Calculated properties

At the r²SCAN level, ScTi3Ru4 (Pmmm) shows a first-neighbor distance r(Ti–Ru) of 2.60 angstrom and a first-neighbor distance r(Sc–Ru) of 2.69 angstrom.

According to r²SCAN, FePd6Zn5 (C2/m) has a first-neighbor distance r(Pd–Zn) of 2.62 angstrom and a first-neighbor distance r(Fe–Pd) of 2.64 angstrom.